Calculated properties

Crystal & Symmetry & Case & Method & Result \\
\hline
orthorhombic TiNiAl2 & Cmcm & (001)-oriented surface, 15.6 Å thick film & LDA & work function φ 4.2 eV \\
trigonal La3Pd2CuIn3 & P31m & neutral antisite palladium on the indium sublattice, 27 atoms/cell & r²SCAN & density of states within about 0.4 eV of the Fermi energy 0.578 states/eV per atom \\